Calculated properties

With PBEsol, we obtain for Zr2Ti2VN5 (#44) a heat of formation of -1.70 eV per atom.